compound, symmetry, functional, elastic stiffness coefficient c11 [GPa], elastic stiffness coefficient c12 [GPa], elastic stiffness coefficient c13 [GPa], elastic stiffness coefficient c33 [GPa], elastic stiffness coefficient c44 [GPa]
MnLa2Ba, "R3m, No. 160", MACE-MPA-0 (machine-learned potential), 17.23, 19.19, 14.83, 24.87, 5.46
LuWN3, R3c, SevenNet-0 (machine-learned potential), 186.5, 129.7, 80.17, 144.8, 1.63